DFT results

* Cu2As [P4/nmm], (101) surface, ending in Cu over Cu and As: r²SCAN outer atoms move out from slab middle (Cu) -0.78 Å
* LaIr2Ga2 [I4/mmm], (103) surface, ending in Ir over Ga: r²SCAN outer atoms move out from slab middle (Ir) -0.40 Å
* (10-11) hexagonal LaNi2Rh3 surface [P6/mmm], terminated by half a plane of Rh, with Ni beneath: r²SCAN outer atoms move out from slab middle (Rh) -0.12 Å
* (001) tetragonal Cu2PSe4 surface [I-42m], terminated by half a plane of P, with 2 Se beneath: r²SCAN outer atoms move out from slab middle (P) -0.59 Å